Calculated properties

Calculations on the (11-20) surface of TaWCN (P-6m2) (5.8 Å film) with DFT-PBEsol yield an electronic density of states near the Fermi level (within about 0.2 eV) of 0.604 states/eV per atom.